Computed values

Compound; Space group; System; Theory; Calculated electronic band gap [eV]
BaTeS; P21/m; -; HSE06+D3; 0.94
Pd2Au4In3; -; (001) film, about 8 Å thick (on the ordered crystal's own axes); HSE06; 0.00